Computed values

1. beta-silicon nitride [P6$_{3}$/m, no. 176], Si$_{\mathrm{N}}$ defect, charge -1, on the N site with 3 Si at 1.73 to 1.74 Å, atom: N with 3 Si at 1.69 to 1.77 Å, 2.8 Å from the defect: r²SCAN ground-state partial charge on nitrogen from Bader analysis -2.31 e, change in N Bader charge relative to the perfect crystal 0.00 e
2. α-cristobalite SiO$_{2}$(101) slab with single (Q3) silanols at a coverage of 4.9 nm⁻², N atom (in C6H20HfN3O3Sn; bonded to 2 C and Hf; one of 2 alike) of the adsorbed product of the step Sn-O-H* + Hf(NMe2)4 → Sn-O-Hf(NMe2)3* + HNMe2 (earlier: SnCl4 binds at O-H and loses Cl as HCl, then H2O replaces the grafted group's Cl with OH, releasing HCl (three times)), areal coverage of 0.61 per square nanometer: r²SCAN on r²SCAN+rVV10 geometries (remark: the product may have lower forms) initial-state Bader charge of N (no core hole) -1.30 e, atoms-in-molecules (AIM) charge on N with the core vacancy present and its charge counted -1.20 e, change in adsorbate Bader electron population from the ground state to the core-hole state (overestimates electron transfer) 0.08, CLS_max − CLS_min for N 1s over like atoms (initial state) 0.21 eV
3. wurtzite AlN [P63mc], Mo on Al's site, charge +3, atom: N with 1 Mo at 1.87 Å and 3 Al at 2.02 Å, 1.9 Å from the defect: r²SCAN ground-state partial charge on nitrogen from Bader analysis -1.84 e, change in N Bader charge relative to the perfect crystal 0.56 e